Formula & Symmetry & Method & Remark & Density of states within about 0.4 eV of the Fermi energy [states/eV per atom] \\
\hline
In2B4N3P3 & P3m1, #156 & r2SCAN+rVV10 & doubtful: the cells may differ in a second way, such as a distortion that only some of them made, so their differences needn't come from the stated change & 0.256 \\
Sr4SbNbS8 & C2/m, #12 & r2SCAN & doubtful: the average over energy may be far from the value at the Fermi level itself, and can even change the other way & 0.181 \\